Computed values

Hf3Br2Cl4 [P3m1] / BEEF-vdW / cell volume per atom: 24 Å³ per atom